DFT results

## Cu3FO4S in P-43m
TPSS results
average DOS within approximately ±0.2 eV of the Fermi level: 0.806 states/eV per atom